First-principles data

Q: What does r2SCAN meta-GGA give for Ta$_5$Ir$_4$Au (#123)?
A: The states at the Fermi level per eV per atom of its element (Ta 5d) is 0.92, the states at the Fermi level per eV per atom of its element (Ir 5d) is 0.37 and the states at the Fermi level per eV per atom of its element (Au 5d) is 0.15.

Task: estimate the r2SCAN meta-GGA result for Ni12ZnB5 (Immm).
Answer: electrons per atom (filled shells, Ni 3d) 8.8, band centre from the Fermi level (filled shells, Ni 3d) -2.25 eV, electrons per atom (filled shells, Zn 3d) 9.9, band centre from the Fermi level (filled shells, Zn 3d) -7.54 eV, electrons per atom (filled shells, B 2p) 2.7 and band centre from the Fermi level (filled shells, B 2p) -5.40 eV